Formula & Symmetry & Method & Remark & Result \\
\hline
Rb2TeCl4Br2 & I4/mmm, tetragonal & SCAN & - & calculated E_gap 2.27 eV \\
W3VSe3Te5 & P3m1, trigonal & LDA & doubtful: it includes the strain energy of another functional's geometry & formation energy per atom -0.30 eV/atom \\